{"compound": "monoclinic AlSi2Te6", "space_group": "C2/c, #15", "method": "r2SCAN+rVV10", "elastic constant (C46) [GPa]": -0.3}
{"compound": "tetragonal RuIrO4", "space_group": "I41md, #109", "method": "DFT-r2SCAN", "fastest magnon speed [km/s]": 160, "slowest magnon speed [km/s]": 65}
{"compound": "monoclinic AgV3O8", "space_group": "P21/m, #11", "method": "HSE06 + SOC", "undoped conductivity over relaxation time (900 K) [×10¹⁸ per Ω m s]": 4.9e-05}
{"compound": "tetragonal VSbO4", "space_group": "I41md, #109", "method": "r2SCAN + SOC", "magnetic anisotropy constant [MJ/m³]": 0.013, "magnetic anisotropy energy [meV per magnetic atom]": 0.0052}
{"compound": "Tm2ZnS4", "space_group": "Pnma", "method": "DFT-r2SCAN", "hole polaron mass [m_e]": 0.98}
{"compound": "orthorhombic EuY2Se4", "space_group": "Pnma, #62", "method": "r2SCAN+U", "Neel temperature [K]": 4.8, "mean field temperature [K]": 8.5, "Curie Weiss temperature [K]": 4.3, "magnon bandwidth [meV]": 1.1, "fastest magnon speed [km/s]": 0.18, "slowest magnon speed [km/s]": 0.08}
{"compound": "monoclinic NaSr2IrO6", "space_group": "P21/c, #14", "method": "DFT-r2SCAN", "field gradient Vzz (Ir) [×10²¹ V/m²]": -19.2, "field gradient's asymmetry (Ir)": 0.16, "quadrupole coupling size (Ir) [MHz]": 379, "highest NQR line (Ir) [MHz]": 191}
{"compound": "monoclinic LuNbO4", "space_group": "C2/m, #12", "system": "at 300 K", "method": "DFT-r2SCAN", "lattice thermal conductivity (a) [W/(m K)]": 2.9, "lattice thermal conductivity (b) [W/(m K)]": 9.2, "lattice thermal conductivity (c) [W/(m K)]": 2.8}
{"compound": "tetragonal Zr3GeO8", "space_group": "I-42m, #121", "system": "neutral Vac_Zr center, site 4d at 0 0.5 0.25, Zr-rich", "method": "DFT-r2SCAN", "formation energy [eV]": 15.9}
{"compound": "orthorhombic Ag2GeSeS2", "space_group": "Cmc21, #36", "method": "GW (G0W0 from r2SCAN)", "calculated least direct gap [eV]": 1.65, "calculated band gap with spin-orbit coupling [eV]": 1.64, "calculated least direct gap with spin-orbit coupling [eV]": 1.64}
{"compound": "SrSnP", "space_group": "P4/nmm", "system": "holes", "method": "HSE06 + SOC", "Seebeck coefficient at 900 K (doping 1e+18 per cm³) [μV/K]": -7, "Seebeck coefficient at 900 K (doping 1e+19 per cm³) [μV/K]": -7, "Seebeck coefficient at 900 K (doping 1e+20 per cm³) [μV/K]": -7}
{"compound": "tetragonal TbBi2O4Br", "space_group": "P4/mmm, #123", "system": "F_O center, in the growth that favours it most", "method": "r2SCAN with HSE06 band edges", "formation energy with Fermi level in mid gap [eV]": -0.51}
{"compound": "junction between In0.375Al0.5Ga0.125P and In0.5Ga0.5P, (001) orientation, at the in-plane lattice constant of In0.5Ga0.5P", "method": "HSE06 + SOC", "electron barrier from the first layer into the second [eV]": -0.001}
{"compound": "NbP (001) (I41md) on a Sr2Ta2O7 (010) (Cmcm) substrate", "method": "r2SCAN+rVV10", "remark": "this method failed a lab check: work of separation", "work of separation [J/m²]": 0.42}
{"compound": "monoclinic Ac2FeInO6", "space_group": "C2/m, #12", "method": "r2SCAN + SOC", "orbital moments (spins along [−0.32 −0.22 1], Fe) [μB]": 0.018, "orbital moments (spins along [0.69 −0.09 1], Fe) [μB]": 0.016}
{"compound": "Zr3O3N2", "space_group": "Cmcm", "system": "Nb on Zr's site, site 8f at 0 0.14 0.56", "method": "r2SCAN with HSE06 band edges", "remark": "further charges may be stable", "emission width at 300 K (hole capture at charge 0) [eV]": 0.56}
{"compound": "Pd3Pt3Au2", "space_group": "C2/m", "system": "197Au Mössbauer spectrum", "method": "DFT-r2SCAN", "quadrupole splitting (Au) [mm/s]": -0.22, "field gradient Vzz (Au) [×10²¹ V/m²]": -2.04, "field gradient's asymmetry (Au)": 0.14}
{"compound": "monoclinic K5UO6", "space_group": "C2/m, #12", "method": "DFT-r2SCAN", "energy above hull [meV/atom]": 40, "cohesive energy [eV/atom]": 4.45, "density [g/cm³]": 4.03, "formation energy with spin-orbit coupling [eV/atom]": -2.259}
{"compound": "monoclinic NiP2", "space_group": "C2/c, #15", "method": "HSE06 + SOC", "undoped carriers of each sign (600 K) [per cm³]": 1.4e+15, "undoped carriers of each sign (900 K) [per cm³]": 1.1e+17}
{"compound": "Zr3TiCo8", "space_group": "R3m", "method": "r2SCAN + SOC", "magnetic anisotropy constant [MJ/m³]": 0.075, "magnetic anisotropy energy [meV per magnetic atom]": 0.0095, "magnetic anisotropy field [T]": 0.33, "magnetic hardness parameter": 0.53, "bound on the energy product [kJ/m³]": 66}
{"compound": "Ni2Pt", "space_group": "C2/m", "method": "DFT-r2SCAN", "field gradient Vzz (Pt) [×10²¹ V/m²]": 3.69, "field gradient's asymmetry (Pt)": 0.33}
{"compound": "orthorhombic Na2Ce2Br7", "space_group": "Imm2, #44", "method": "r2SCAN+U shifted to the HSE06 gap", "direct absorption at 589 nm [per μm]": 4.8}
{"compound": "tetragonal BaFeF6", "space_group": "I4/mmm, #139", "method": "r2SCAN + SOC", "orbital moments (spins along c, Fe) [μB]": 0.016, "orbital moments (spins along a, Fe) [μB]": -0.004}
{"compound": "Ni6Pt", "space_group": "C2/m", "method": "r2SCAN + SOC", "orbital moments (spins along [0.27 0 1], Pt) [μB]": 0.078, "orbital moments (spins along [4 0 −1], Pt) [μB]": 0.075}